Calculated properties

| Crystal | Space group | Functional | Result |
|---|---|---|---|
| SnSi5 | P3m1, #156 | GFN1-xTB (tight binding) | elastic constant C44 30.62 GPa |
| TaSiC2 | P3m1 | PET-MAD-S 1.6 (machine-learned potential) | elastic constant C44 86.13 GPa; Hill-averaged Poisson ratio 0.272; longitudinal sound speed in the polycrystalline material 6.731 km/s; isotropic aggregate V_S 3.765 km/s; Debye temperature (elastic) 541.4 K |
| Li4Au2PbSn | R3m, #160 | MACE-MPA-0 (machine-learned potential) | elastic constant C44 18.03 GPa |
| Hf4ZrCN4 | R3m, #160 | SevenNet-l3i5 (machine-learned potential) | elastic constant C44 148.0 GPa; Hill-averaged Poisson ratio 0.285; longitudinal sound speed in the polycrystalline material 5.979 km/s; isotropic aggregate V_S 3.276 km/s; Debye temperature (elastic) 475.3 K |
| Ag3Hg | Pm-3m, #221 | PBEsol | elastic constant C44 42.60 GPa; Hill-averaged Poisson ratio 0.382; longitudinal sound speed in the polycrystalline material 3.445 km/s; isotropic aggregate V_S 1.506 km/s; Debye temperature (elastic) 194.6 K |
| FeMn2CSi | P4/mmm, #123 | PET-OMat-S (machine-learned potential) | elastic constant C44 67.95 GPa |
| Ti2CuZnSi4 | P-4m2 | PET-OMAD-S (machine-learned potential) | elastic constant C44 102.5 GPa |
| B1 GeC | - | GFN1-xTB (tight binding) | elastic constant C44 114.8 GPa |